HfGeO4 (space group I41/a), +1.2% uniaxial strain along [100]
functional: HSE06
calculated E$_{gap}$: 6.11 eV

Ni$_3$IrRu$_5$ (space group P31m)
functional: r2SCAN+rVV10
formation energy from the elements: 0.15 eV/atom

Sn$_2$In$_2$Ag (space group Fmm2)
functional: r²SCAN
N(E) within ~0.4 eV of E$_F$: 0.427 states/eV per atom

AlIrRuHf (space group F-43m), [111] axis strained uniaxially by +2%
functional: MACE-MPA-0 (machine-learned potential)
elastic strain energy: 5.500 meV atom⁻¹
σ (uniaxial, tension positive): 5.575 GPa

RbVBr3 (space group P63/mmc)
functional: PBEsol
remark: not the ground state
formation energy from the elements: -1.32 eV/atom

Ru$_4$V$_3$Sc (space group P4/mmm)
functional: PBEsol
N(E) within ~0.2 eV of E$_F$: 1.134 states/eV per atom
G$_{Hill}$: 99.03 GPa
E$_{Hill}$: 261.4 GPa
C$_{11}$: 373.8 GPa
C$_{12}$: 189.8 GPa
C$_{13}$: 166.1 GPa

TeSe2 (space group C2)
functional: HSE06+D3(BJ)
remark: doubtful: it includes the strain energy of another functional's geometry
formation energy from the elements: 0.00 eV/atom

Al$_2$CuAg (space group Pmm2)
functional: PET-OMAD-S (machine-learned potential)
minimum optical phonon frequency ω$_{min}$ at the Γ point (imaginary modes negative): 36.84 cm^-1

AlGa$_3$In$_2$N$_6$ (space group P3m1)
functional: PBEsol
minimum optical phonon frequency ω$_{min}$ at the Γ point (imaginary modes negative): 57.08 cm^-1

PtSnTe$_4$ (space group P2/m)
functional: PBEsol
Debye temperature (elastic): 176.9 K

TaCu5Al4 (space group P4/mmm), on the lattice of TaRu5Al4
functional: r²SCAN
N(E) within ~0.2 eV of E$_F$: 0.257 states/eV per atom

CdCa$_2$TeO$_6$ (space group R3)
functional: PBEsol
remark: without LO-TO splitting
highest-frequency Γ mode without LO–TO splitting: 673 cm^-1

CaNi4O8 (space group R-3m)
functional: PBEsol
minimum optical phonon frequency ω$_{min}$ at the Γ point (imaginary modes negative): 137.9 cm^-1

delafossite CuYO$_2$ (space group R-3m)
functional: AM05
cell volume per atom: 15.2 A^3/atom

Pd$_3$NbMg$_2$ (space group P4/mmm), (100) biaxial strain, ε = +2%
functional: r²SCAN
remark: doubtful
elastic strain energy: 9.553 meV atom⁻¹

BiSrAsO$_6$ (space group P312), (0001) biaxial strain, ε = +1.2%
functional: r2SCAN+D3(BJ)
elastic strain energy: 3.607 meV atom⁻¹
mean in-plane stress σ$_∥$ (positive = tensile): 3.392 GPa

TiO2 (space group Pmmn)
functional: r²SCAN
minimum optical phonon frequency ω$_{min}$ at the Γ point (imaginary modes negative): 97.30 cm^-1

AgNaSe (space group Cmme)
functional: PBEsol
m$_e$*: 0.37 m_0

CaKP (space group P4/nmm)
functional: HSE06
calculated lowest direct band-gap energy E$_{dir}$: 1.557 eV

In3Ga2Tl2P7 (space group R3m)
functional: PET-OMat-S (machine-learned potential)
G$_{Hill}$: 31.50 GPa
E$_{Hill}$: 79.87 GPa
C$_{11}$: 103.7 GPa
C$_{12}$: 36.01 GPa
C$_{13}$: 29.26 GPa
C$_{33}$: 119.9 GPa

Cs4BeP2 (space group R-3m)
functional: HSE06
bulk modulus B$_0$: 15 GPa

Cu2CdSiSe4 (space group Pmn21), +2% uniaxial strain along [100], other dimensions held
functional: HSE06
calculated lowest direct band-gap energy E$_{dir}$: 1.513 eV
elastic strain energy: 2.721 meV atom⁻¹
σ (uniaxial, tension positive): 1.891 GPa

AlRh$_2$Ta (space group P4/mmm)
functional: vdW-DF3-opt1
minimum optical phonon frequency ω$_{min}$ at the Γ point (imaginary modes negative): 130.3 cm^-1

YHOSe (space group P21/m)
functional: HSE06
calculated E$_{gap}$: 3.10 eV

BiIn$_2$Pt$_4$Ti$_4$Sb (space group I-4)
functional: r²SCAN
remark: doubtful
m$_e$*: 0.73 m_0

Ag$_4$Mg$_2$Sr$_5$Ba (space group I4/mmm)
functional: PBEsol
calculated E$_{gap}$: 0.00 eV

NbPt (space group P4/mmm)
functional: r2SCAN-L
cell volume per atom: 16.4 A^3/atom

zinc-blende Sn$_{0.5}$Ge$_{0.5}$, (001) biaxial strain, ε = +4.5%
functional: GFN1-xTB (tight binding)
elastic strain energy: 23.19 meV atom⁻¹
mean in-plane stress σ$_∥$ (positive = tensile): 2.854 GPa

PdYLiGe (space group F-43m)
functional: r²SCAN
D$_{calc}$: 6.674 g cm⁻³
mean distance to the closest neighbouring atom: 2.811 Å
lattice parameter a: 6.492 Å
mean distance between the germanium site and the 8 closest atoms: 2.811 Å

W$_7$Nb (space group P4/mmm)
functional: r²SCAN
phonon-limited basal-plane resistivity at 300 K: 5.471 uOhm cm
phonon contribution to the c-axis resistivity at 300 K: 5.651 uOhm cm
λ: 0.189
conduction-electron mean free path at 300 K: 24.43 nm

Sn2GeSi (space group P-4m2), at 2 GPa
functional: HSE06
calculated E$_{gap}$: 0.68 eV

Cd3ZnS4 (space group Amm2)
functional: PBEsol
minimum optical phonon frequency ω$_{min}$ at the Γ point (imaginary modes negative): 42.21 cm^-1
average κ$_L$ at 300 K: 9.103 W/(m·K)
lattice thermal conductivity (κ$_{xx}$ + κ$_{yy}$ + κ$_{zz}$)/3 at 300 K with one isotope per element: 9.483 W/(m·K)